DFT results

[r2SCAN+rVV10] amorphous Sn₀.₆In₀.₂W₀.₂O₂.₁ (remark: a learned potential made the glass): density = 6.757 g/cm³, Young's modulus = 109 GPa, mean coordination of the cations = 5.79, mean bond length = 2.051 Å, formation energy = -1.87 eV/atom